DFT (PBEsol) predicts that the Ag9Cu(101) surface (P4/mmm) (11.3 Å film) has a vacuum work function of 4.32 eV.